## clean (10-10) facet of wurtzite-structure ZnO, ligand transfer O* + SiF4 → O-SiF3* + F*, which hands F to a top Zn atom (originally bonded to 3 O), 1.34 nm² slab cell
ωB97M-V//r2SCAN+rVV10 results
remark: not checked against measurements
adsorption energy before reaction (negative if bound): -1.99 eV
reaction energy (from the separated reactants to the product): -1.53 eV

## β-Si3N4(0001) with 6.0 NH2 and 6.0 NH per nm², reaction N-HfCl2(NH2)* + NH3 → N-HfCl(NH2)2* + HCl (co-reactant's ligand exchange; following N-H* + HfCl4 → N-HfCl3* + HCl and then N-HfCl3* + NH3 → N-HfCl2(NH2)* + HCl; the grafted Hf is bonded to one N and three NH2 of the surface), 1.50 nm² cell
RPBE//r2SCAN+rVV10 results
remark: not checked against measurements
adsorption energy before reaction (negative if bound): -0.21 eV
reaction energy (from the separated reactants to the separated products): 1.26 eV
reaction energy (from the separated reactants to the adsorbed products, before desorption): -0.07 eV
desorption energy of the gaseous product: 1.32 eV

## H/Si(111) at a coverage of one H on every top-layer Si atom, etch step (*Si)3Si• + CF4(g) → (*Si)3SiF + CF3(g) (the dangling bond taking F from CF4), A_cell = 1.15 nm²
HSE06-D3(BJ)//r2SCAN+rVV10 with a CCSD(T) cluster correction results
remark: not checked against measurements
adsorption energy before reaction (negative if bound): -0.11 eV
reaction energy (from the separated reactants to the separated products): -0.22 eV
reaction energy (from the separated reactants to the adsorbed products, before desorption): -0.36 eV
desorption energy of the gaseous product: 0.14 eV

## α-quartz SiO2(0001) with 9.7 F per nm², etch step (*O)SiF3 + HCl(g) → *OH + SiClF3(g) (HCl breaking the last Si-O back bond; once the site has reacted with 1 HF), 1.44 nm² cell
HSE06-D3(BJ)//r2SCAN+rVV10 results
remark: not checked against measurements
adsorption energy before reaction (negative if bound): -0.21 eV
reaction energy (from the separated reactants to the separated products): 0.38 eV
reaction energy (from the separated reactants to the adsorbed products, before desorption): -0.04 eV
desorption energy of the gaseous product: 0.43 eV

## Cl-passivated Ge(001)-(2×1), reaction H(g) + Cl* → HCl(g) (abstraction by a radical) at a surface Ge atom, in-plane supercell area 2.56 nm²
HSE06-D3(BJ)//r2SCAN+rVV10 with a CCSD(T) cluster correction results
remark: not checked against measurements
adsorption energy before reaction (negative if bound): -0.02 eV
reaction energy (from the separated reactants to the separated products): -0.93 eV
reaction energy (from the separated reactants to the adsorbed products, before desorption): -1.17 eV
desorption energy of the gaseous product: 0.23 eV

## otherwise H-covered 4H-SiC(000-1) with bilayer steps, reaction SiHCl3(g) → SiCl3* + H* (dissociative adsorption; SiCl3 goes to the C atom and H to the Si atom) at an atom of a step's edge and a top atom bonded to it (bare Si and bare C), 2.62 nm² cell
rev-vdW-DF2//r2SCAN+rVV10 results
remark: not checked against measurements
adsorption energy before reaction (negative if bound): -0.47 eV
reaction energy (from the separated reactants to the product): -3.05 eV

## H-passivated Si0.5Ge0.5(001)-2×1, except at the reaction site, reaction Si2H6(g) → SiH3* + SiH3* (dissociative adsorption) at the two atoms of one dimer (bare Si and bare Si), in-plane supercell area 2.46 nm²
r2SCAN+rVV10 results
remark: not checked against measurements; one random arrangement of the alloy
adsorption energy before reaction (negative if bound): -0.43 eV
reaction energy (from the separated reactants to the product): -2.64 eV

## MgO(100) (clean surface), etch step Cl2(g) → Cl (on 1 Mg) + Cl (on 1 O) (Cl2 breaking its Cl-Cl bond), A_cell = 1.41 nm²
HSE06-D3(BJ)//r2SCAN+rVV10 results
remark: not checked against measurements
adsorption energy before reaction (negative if bound): -0.64 eV
reaction energy (from the separated reactants to the product): -0.12 eV

## fluorinated β-Ga2O3(010), with 11.6 F per nm², ligand transfer F* + BCl3 → Cl* + BFCl2, which hands Cl to a top Ga atom (originally bonded to 3 F and 2 O; already with 1 Cl in place of as many F), 1.37 nm² cell
rev-vdW-DF2//r2SCAN+rVV10 results
remark: not checked against measurements; the surface is metastable, as it has a lower form
adsorption energy before reaction (negative if bound): -1.02 eV

## bare rutile-phase TiO2(110) slab, etch step COF2(g) → COF (on 1 O) + F (on 1 Ti) (COF2 breaking its C-F bond), 1.15 nm² slab cell
r2SCAN+rVV10 results
remark: not checked against measurements; sensitive to the slab's thickness
adsorption energy before reaction (negative if bound): -0.75 eV
reaction energy (from the separated reactants to the product): -1.85 eV

## otherwise H-covered Ge(001) with a (2×1) reconstruction, reaction SiH2Cl2(g) → SiH2Cl* + Cl* (dissociative adsorption; SiH2Cl goes to the Ge atom and Cl to the Sn atom) at the two atoms of one dimer (bare Ge and bare Sn), in-plane supercell area 2.56 nm²
HSE06-D3(BJ)//r2SCAN+rVV10 with a ωB97M-V cluster correction results
remark: not checked against measurements
adsorption energy before reaction (negative if bound): -0.60 eV
reaction energy (from the separated reactants to the product): -1.56 eV

## clean (10-10)-oriented GaN surface, reaction B(C2H5)3(g) → B(C2H5)2* + C2H5* (dissociative adsorption; B(C2H5)2 goes to the N atom and C2H5 to the Ga atom) at two top atoms that surface each other across a trough (bare Ga and bare N), in-plane supercell area 1.32 nm²
RPBE//r2SCAN+rVV10 results
remark: not checked against measurements
adsorption energy before reaction (negative if bound): 0.24 eV
reaction energy (from the separated reactants to the product): -0.13 eV

## otherwise adsorbate-free β2(2×4) GaAs(001), reaction H2(g) + CH3* → H* + CH4(g) (exchange with a surface group; the molecule's H atom bonds to the surface group's C atom, and the rest of the molecule stays on the surface) at a surface Ga atom at the trench's edge, adjacent As-H group, surface supercell of 2.55 nm²
RPBE//r2SCAN+rVV10 results
remark: not checked against measurements
adsorption energy before reaction (negative if bound): 0.06 eV
reaction energy (from the separated reactants to the separated products): -0.45 eV
reaction energy (from the separated reactants to the adsorbed products, before desorption): -0.30 eV
desorption energy of the gaseous product: -0.15 eV

## fivefold site of GaF3(01-12), ligand transfer F* + Al(CH3)3 → CH3* + AlF(CH3)2, which hands CH3 to a top Ga atom (originally bonded to 5 F), 2.01 nm² slab cell
ωB97M-V//r2SCAN+rVV10 results
remark: not checked against measurements; a ligand has nearly transferred in the adsorbed state
adsorption energy before reaction (negative if bound): -2.47 eV